Computed values

r2SCAN+rVV10 gives a surface Ru atom (bonded to H, 6 Al and 4 Ru, and to C and Pt of the adsorbate; 0.3 Å above the adsorbate-free surface's top heavy atom) beside intact adsorbed Pt(MeCp)Me3 on pristine RuAl (110) facet (adsorbed at a surface density of 1.00 × 10¹⁴ per cm²) (remark: partly dissociated, with a bond stretched by over 18%; at best metastable, as a reacted form is lower) a bond length between surface Ru and adsorbate Pt of 2.86 angstrom.